Calculated properties

compound, symmetry, measured, functional, calculated band gap Eg [eV]
HfSn3S2Se6, P3m1, -, HSE06@PBE, 1.20
cubic strontium tin oxide, Pm-3m, SrSnO3 (Pnma): band gap = 3.93 eV, DFT-HSE06, 3.12